the reaction CH3CC* → CH2CC* + H* on Al-terminated Ni2Al3(10-11) by harmonic transition-state theory on rev-vdW-DF2 (remark: this method missed its lab check on barriers) → lg(k_fwd/s⁻¹) at 200 °C 2.3, lg(k_fwd/s⁻¹) at 300 °C 4.1, lg(k_fwd/s⁻¹) at 400 °C 5.4, log10 of the reverse rate coefficient in s⁻¹ per surface site at 300 °C, for unit coverages of the reacting species 3.0
alpha-As2Se3, substitutional Co impurity at the As site, 4e position, CN = 3 (Se), average neighbour distance 2.42 Å by r2SCAN+rVV10 (remark: this charge state isn't settled) → Bader charge on Co for defect charge state q = +1 0.63 e, Bader charge on Co for defect charge state q = 0 0.70 e
Al(C2H5)3* → Al(C2H5)2* + C2H5* on Cl-precovered, Al-terminated RuAl(100) (5.6 Cl/nm²), slab area 1.07 × 10⁻¹⁴ cm² per cell by RPBE//rev-vdW-DF2 (remark: the search may have missed a lower arrangement of the layer) → activation energy (Ea) relative to the adsorbed reactant state 0.21 eV
amorphous InGaZnO4, Zn atom (with a share of the trapped electrons; neighbours O at 1.94, 2.01 and 2.20 Å; nearest metal In at 2.65 Å; 1.89 Å from the defect) at an O vacancy holding one H (charge -1; as H on metal; the missing O was bonded to 2 In, 1 Ga and 1 Zn; nearest metals In at 1.8 Å, Zn at 1.9 Å, Ga at 2.3 Å, In at 2.6 Å and Zn at 3.0 Å) by DFT-r2SCAN (remark: a learned potential made the glass; it may ionize in a larger cell; metals trap two of the electrons, and in HSE06 such forms are almost never as stable as charge +1) → change in s-orbital occupation in the atomic sphere relative to the same atom in the defect-free structure 0.07
amorphous multicomponent oxide with In, Ga and Zn cations in a mole ratio of 1:4:1, Ga atom (neighbours O at 1.83, 1.89 and 1.91 Å; H at 1.55 Å; nearest metal Zn at 3.12 Å; 1.55 Å from the defect) at an O vacancy with one H 2.5 Å away (charge +1; as H on metal; the missing O was bonded to 3 Ga; the metals nearest to the vacant site are Ga at 1.8 Å, Ga at 2.2 Å, Ga at 2.3 Å, Zn at 2.8 Å and Ga at 3.1 Å) by LAK ΔSCF on r2SCAN geometries (remark: not checked against measurements; a learned potential made the glass; without the cell's charged background, about 0.2 eV higher per unit of positive charge) → ΔEB(Ga 2p) with respect to the pristine-film Ga average -0.28 eV
cubic SiC (3C, F-43m) with 3.12% of the carbon atoms replaced by titanium (1.5×10²¹ cm⁻³), neutral impurities periodically arranged on sites of 3m symmetry, undoped crystal's r2SCAN cell dimensions, no spin-orbit interaction by HSE06 on r2SCAN geometries (remark: not checked against measurements) → calculated mean energy of the second-lowest impurity band in the gap above the valence band edge 1.39 eV, calculated bottom of the second impurity band from the bottom of the gap, referenced to the valence band maximum 1.31 eV, calculated top of the next-to-lowest impurity band within the gap, referenced to the VBM 1.42 eV, filling fraction of the second-lowest in-gap impurity band 100 %, Ti weight of the second-lowest in-gap impurity band 45 %, percentage of the second-lowest in-gap impurity band on the neighbors of Ti 21 %
4H-SiC, pair made of a substitutional B impurity at the Si site and a substitutional Ga impurity at the Si site, 4H polytype, charge -1, spin 1/2, on the hexagonal site of Si and the hexagonal site of Si, about C1 symmetry, nucleus: Si with 4 C at 1.89 to 1.90 Å, 1.89 Å from the atom with the most spin by PBEsol on HSE06 geometries (remark: the isotropic part lacks core polarization) → Fermi-contact hyperfine coupling a for silicon-29 13.0 MHz, ²⁹Si anisotropic hyperfine parameter b (with A∥ = a + 2b) -1.17 MHz
hydroxylated monoclinic ZrO2(-111) surface (4.5 bridging OH/nm²), Hf atom (in Cl2Hf; bonded to 2 Cl, and to 4 O of the surface) of the adsorbed product of the step O-H* + O-HfCl3* → (O)2HfCl2* + HCl (earlier: HfCl4 binds at O-H and loses Cl as HCl), θ = 0.75 nm⁻² by HSE06 ΔSCF on r2SCAN+rVV10 geometries (remark: not checked against measurements; the product may have lower forms; less sure for a transition metal in a compound) → Hf 4f7/2 binding energy shift relative to Hf bonded to 4 Cl in gas-phase HfCl4 -3.84 eV
monoclinic HfO2 (P21/c), Nb on Hf's site next to Zr on Hf's site, charge 0, spin 1/2, about C1 symmetry, nucleus: Hf with 7 O at 2.05 to 2.24 Å, 3.39 Å from the atom with the most spin by PBEsol on HSE06 geometries (remark: hardly checked against measurements for such a metal; the isotropic part lacks core polarization) → isotropic hyperfine coupling constant of ¹⁷⁷Hf 4.95 MHz, ¹⁷⁷Hf dipolar HFC A_dip (A∥ = A_iso + 2A_dip) 0.59 MHz
bare W(110), surface W atom (bonded to 10 W, and to N of the adsorbate; 0.2 Å above the adsorbate-free surface's top heavy atom; one of 3 alike) beside reacted Mo(NtBu)2(NMe2)2 (split into C10H24MoN3 (on W) and C2H6N (on W)), coverage 0.67 per nm² by r2SCAN ΔSCF on r2SCAN+rVV10 geometries (remark: its lab check passed, but had no case like this; other products may be lower) → EB(W 4f7/2) (EF = 0, calibrated to one experimental line) 31.35 eV, ΔBE(W 4f7/2) vs. the substrate peak -0.04 eV, initial-state W 4f7/2 chemical shift referenced to the substrate signal 0.10 eV, core-hole screening contribution to the W 4f7/2 BE shift relative to the substrate signal -0.14 eV
reaction N2H4* → 2 NH2* on Ir(111) precovered with 1.9 hfac per nm², 1.61 nm² cell, hfac: hexafluoroacetylacetonate by r2SCAN+rVV10//rev-vdW-DF2 (remark: the same calculation in rev-vdW-DF2 missed its lab check on clean surfaces' barriers; the layer rearranges into a higher form than its reference, and a lower one may exist; the barrier may be too low, as DFT didn't follow the whole path) → reverse barrier referenced to the products adsorbed separately 1.60 eV
C on O's site with added H near the interface of amorphous SiO2 on β-Ga2O3(-201), 3.2 Å on the β-Ga2O3 side of interface 1 by DFT-HSE06 (remark: one site in one model) → total spin moment in charge state 0 1 Bohr magnetons, highest Hirshfeld atomic spin density, on C, q = 0 0.53 Bohr magnetons